First-principles data

Calculations on GaCdInO4 (R3m) (at 7.5 GPa) with mBJ yield a m_e* of 0.33 mₑ.